compound; space group; functional; remark; magnetic moment per atom [μ_B/atom]
Rh₂CdSi; P4/mmm, #123; r2SCAN; -; 0.00
Hf₂SnC MAX phase; -; PBEsol; -; 0.00
Mn3Cr2Si3O12; Ia-3d; r2SCAN+U; -; 1.05
Ca₅Ir₃O₁₂; P6̄2m, #189; r2SCAN; the magnetic order is undecided; 0.08
Lu₁₆O₁₅Se₈S; Cm, #8; r2SCANh; -; 0.00
CaC₂O₄; Pmna, #53; r2SCAN; -; 0.00
SrPt₃Al₂; P6/mmm, #191; r2SCAN; -; 0.00
Ga₂Al₄O₉; P3̄c1, #165; PBEsol; -; 0.00